Simulation summary

Formula  Space group  Theory  Result
TiAuSi  Pnma, No. 62  r²SCAN  Fermi-level density of states 0.61 per eV per atom
YPd6Cu6  Immm, No. 71  r²SCAN  ρ × λ (worst axis) 18.3 ×10⁻¹⁶ Ω m²
Y3Pd4Zn4  Immm, No. 71  r²SCAN  average QTAIM atomic volume of Y 15.7 Å^3; average QTAIM atomic volume of Pd 24.0 Å^3; average QTAIM atomic volume of Zn 15.8 Å^3
K3Ce3HfS8  R-3m, No. 166  r2SCAN+rVV10  number of 3p electrons per potassium atom in filled states 6.0; occupied K 3p band centre relative to the VBM -14.45 eV; number of 5d electrons per cerium atom in filled states 1.7; number of 4f electrons per cerium atom in filled states 1.2; occupied Ce 4f band centre relative to the VBM -0.32 eV; number of 5d electrons per hafnium atom in filled states 2.5
DyRhSn  P-62m, No. 189  r²SCAN  E_form -1.0 eV/atom
Sr2Ag  C2/m, No. 12  r²SCAN  E_form -0.2 eV/atom
ZrNiSb  Pnma, No. 62  r²SCAN  elastic constant C44 71.0 GPa; elastic constant C55 62.9 GPa; elastic constant C66 69.7 GPa
Sc8P3Te3Se  R-3m  r²SCAN  imaginary dielectric function ε_2 (interband only) at 3 eV 9.2; imaginary dielectric function ε_2 (interband only) at 5 eV 8.2
Sr2MgIn8  P4/mmm  r²SCAN  EFG V_zz (Sr) -0.87 ×10²¹ V/m²; η of the EFG at Sr 0.00; Sr quadrupolar coupling magnitude 6.42 MHz; max. NQR freq. (Sr) 1.07 MHz; EFG V_zz (Mg) -0.35 ×10²¹ V/m²; η of the EFG at Mg 0.00
La3Ni2IrZn3  P-62m, No. 189  r²SCAN  hyperbolic bandwidth 0.00 eV; average interband contribution to Im(ε) in the 800–2500 nm range 46
SrGe2  R-3m, No. 166  r²SCAN  number of 4s electrons per germanium atom in filled states 1.5; Ge 4s-band center vs. E_F (occupied states) -8.71 eV; number of 4p electrons per germanium atom in filled states 3.1; Ge 4p-band center vs. E_F (occupied states) -2.95 eV
Rb2Nb3Cl9  C2/m, No. 12  r2SCAN+SOC  spin-splitting energy ΔE (VB) 0.00 meV; valence-band spin-splitting coefficient α 0.00 eV Å; energy separation of the spin-split conduction bands 0.00 meV; spin-splitting coefficient α_CB 0.00 eV Å
CaLa5Al3  P63/mcm  r²SCAN  ρ × λ (worst axis) 43.3 ×10⁻¹⁶ Ω m²
CaC2-type BaC2  -  r²SCAN  m_e* in the ab plane 0.60 m_e; electron effective mass along the c axis 0.39 m_e
Tl2WOF5  I4mm, No. 107  r2SCAN+U+rVV10 shifted to the HSE06 gap  direct optical absorption onset E_onset at 1 μm⁻¹ 4.93 eV; computed E_onset − E_g 2.10 eV; direct optical absorption onset E_onset at 10 μm⁻¹ 5.15 eV; α_dir(589 nm) 0.00 per μm; ideal PCE at 0.5 μm absorber thickness (direct transitions only) 0.7 %
Pb2YSbO6  C2/c, No. 15  r2SCAN+SOC  spin-splitting energy ΔE (VB) 0.00 meV; valence-band spin-splitting coefficient α 0.00 eV Å; energy separation of the spin-split conduction bands 0.00 meV; spin-splitting coefficient α_CB 0.00 eV Å